Simulation summary

With PBEsol, we obtain for O substituting for F (next to 2 Hf and 1 Ti) in HfTiN2F2 [Pm] (1 in 8) a unit-cell parameter a of 4.837 Å, a unit-cell parameter b of 3.214 Å, a c lattice constant of 4.748 Å, a mean dopant-site bond length (CN = 3) of 2.079 Å and a relative change in volume per atom of -0.861 %.
With PBEsol, we obtain for a potassium yttrium tetrafluoride(11-20) slab [R-3m] (4.0 Å slab) a surface formation energy of 0.30 J/m^2.
With PBE, we obtain for a PtNiSi2(100) slab [Pmn21] (7.0 Å slab) a surface formation energy of 1.56 J/m^2.
Calculations on titanium orthosilicate [Cmmm] with PBE yield a unit-cell parameter a of 6.294 Å, a unit-cell parameter b of 6.360 Å, a c lattice constant of 2.802 Å, a density ρ of 4.143 g/cm3, an average nearest-neighbor distance of 1.840 Å and a mean Ti–neighbor distance (6 nearest neighbors) of 1.956 Å.
Calculations on La3Sc [P63/mmc] with PET-OMat-S (machine-learned potential) yield a volume of 34.4 Å³ per atom.
With PBE+D3(BJ), we obtain for nickel monoselenide [P4/nmm] a formation energy from the elements of -0.21 eV/atom. Experimentally, NiSe (phase not stated) has a formation enthalpy of -14.7 kcal/mol (precipitated).
Calculations on a neutral sodium-on-aluminum antisite (Na_Al) in NaAlSi [P4/nmm] (24 atoms per supercell) with r²SCAN yield an average displacement of first-nearest-neighbor atoms away from the defect site of 0.149 Å and a maximum displacement of a host atom from its unrelaxed position of 0.168 Å.
Calculations on a γ-molybdenum monocarbide(11-20) slab [P-6m2] (4.3 Å slab) with PBEsol yield an average nearest-neighbor distance of 2.061 Å, a film thickness measured between the outermost atomic centers of 2.663 Å and a minimum atomic pair distance r_min of 2.022 Å.
Calculations on the neutral tantalum self-interstitial (Ta_i) in WTaS3Se [P3m1] (24-atom cell, chemical potentials of the pure elements) with PET-MAD-S 1.6 (machine-learned potential) (remark: doubtful: it includes the strain energy of another functional's geometry) yield a formation energy of -0.82 eV.
Calculations on a MnP-type nickel monosilicide(100) slab (10.3 Å slab) with PBEsol yield a surface formation energy of 2.43 J/m^2.
With PBEsol, we obtain for the (10-10) surface of Ga3PAs2 [P63mc] (10.2 Å film) an EA of 3.98 eV.
Calculations on a CoFe(010) slab [Imma] (5.9 Å slab) with PBEsol yield a net magnetization of 2.23 μB per atom.